- SnSiAs2S2 (P1): DFT-LDA (remark: doubtful: it includes the strain energy of another functional's geometry) excess enthalpy over a mechanical mixture of P-1 SiAsS and P-1 SnAsS 3.878 meV/atom
- spinel MgV2O4 (Fd-3m), Cr substituting for Mg, 1 in 4: GGA-PBEsol (remark: not the ground state) unit-cell edge length a 8.351 angstrom, average bond length at the dopant site (4 nearest neighbors) 1.959 angstrom, change in cell volume per atom 0.255 %
- Ta5Pt (C2/m), (100) surface, slab thickness = 19.3 Å: r²SCAN nearest-neighbor distance averaged over all atoms 2.786 angstrom, z_max − z_min of the slab's atomic positions 17.59 angstrom, minimum distance between any two atoms 2.696 angstrom
- AgCu2AsS4 (I-42m), neutral S-on-As antisite, 40-atom cell, from the pure elements: r²SCAN E_form 2.24 eV
- ZrTiGe (I4/mmm), W(Ti), 1 of 10 replaced: HSE density of states within about 0.4 eV of the Fermi energy 0.635 states/eV per atom
- Cs2NaTiF6 (Fm-3m), neutral F vacancy, 30-atom cell: r²SCAN density of states within about 0.4 eV of the Fermi energy 0.281 states/eV per atom, spin polarization near the Fermi level 99.68 %, net μ_spin per cell 4 μ_B, highest spin moment of any atom 1.200 μ_B
- GaAl2N2P (P3m1), C(N) (site 1 of 4), with 25% carbon: MS2 density of states within about 0.4 eV of the Fermi energy 0.139 states/eV per atom
- Ti2CSb (R-3m), (11-20) surface, 4.8 Å film: rev-vdW-DF2 density of states within about 0.2 eV of the Fermi energy 0.859 states/eV per atom
- marcasite-type NiSe2 (Pnnm), (100) surface, slab thickness = 9.7 Å: r²SCAN nearest-neighbor distance averaged over all atoms 2.358 angstrom, z_max − z_min of the slab's atomic positions 9.165 angstrom, minimum distance between any two atoms 2.255 angstrom
- thortveitite-type In2Si2O7: GGA-PBEsol isotropic shear modulus μ (Hill approximation) 63.27 GPa, VRH-averaged elastic modulus E 167.9 GPa, ν_H 0.327, polycrystalline longitudinal sound velocity 7.027 km s⁻¹, transverse wave speed c_T in a polycrystalline solid 3.564 km s⁻¹, Debye temperature from elastic constants 518.7 K
- CsGeSbBr6 (P312), (11-20) surface, 3.6 Å film: HSE EA 3.43 eV
- Nb5W2 (I4/mmm): PET-OMat-S (machine-learned potential) minimum optical phonon frequency ω_min at the Γ point (imaginary modes negative) 49.97 cm-1
- BaNiZnAs2 (I-4m2), (100) surface, slab thickness = 4.1 Å: r²SCAN surface energy γ 0.65 J m-2
- AgSO4 (I-4), (100) surface, 8.8 Å film: MS-PBEl density of states within about 0.2 eV of the Fermi energy 0.611 states/eV per atom
- Mg4Au3Cu (R-3m), (11-20) surface, slab thickness = 9.1 Å: MACE-MPA-0 (machine-learned potential) surface energy γ 0.75 J m-2
- La5TlSeS3 (Cm): SOGGA cell volume per atom 26.5 Å³ per atom